DFT results

Formula  Symmetry  Case  Functional  Remark  Surface energy per unit area [J/m²]
orthorhombic NbWB2 (niobium tungsten boride)  Amm2, no. 38  (010) slab, 9.6 Å thick layer  MACE-MPA-0 (machine-learned potential)  -  3.27
Zn5S4Se  Imm2  (100) surface, 7.7 Å film  DFT-PBEsol  -  0.50
zinc-blende boron monophosphide  -  (110) slab, 16.0 Å thick layer  DFT (r2SCAN)  -  2.10
MoSi2-type Ti2Pd  I4/mmm, no. 139  (110) slab, 6.6 Å thick layer  DFT (LDA)  doubtful: it includes the strain energy of another functional's geometry  2.43
rhombohedral TlBiSeTe  R3m, no. 160  (11-20) slab, 8.7 Å thick layer  DFT-PBEsol  -  0.35
CdMgSSe  R3m  (11-20) surface, 4.2 Å film  DFT-PBEsol  -  0.39
monoclinic WMoSi4 (tungsten molybdenum silicide)  C2/m, no. 12  (100) slab, 4.0 Å thick layer  PET-MAD-S 1.6 (machine-learned potential)  -  2.25
Na3LiI4  R-3m  (10-10) surface, 5.2 Å film  DFT-PBE  -  0.15